First-principles data

Ag replacing Zn next to Li replacing Zn in wurtzite zinc(II) oxide (No. 186) (charge -1, spin 1/2, about Cs symmetry, nucleus: Zn with 4 O at 1.92 to 1.98 Å, 3.21 Å from the atom with the most spin, mean of 2 alike) was studied in DFT-HSE06, where its eQV_zz/h (⁶⁷Zn) equals -6.59 MHz, its ηQ equals 0.83, its N↑ − N↓ in the atom's Voronoi cell equals 0.000 electrons, its s contribution to the site's PAW-sphere spin magnetisation equals -0.002 electrons, its PAW-sphere p spin population of the atom equals -0.002 electrons and its atomic d spin population ρd (PAW sphere) equals 0.005 electrons.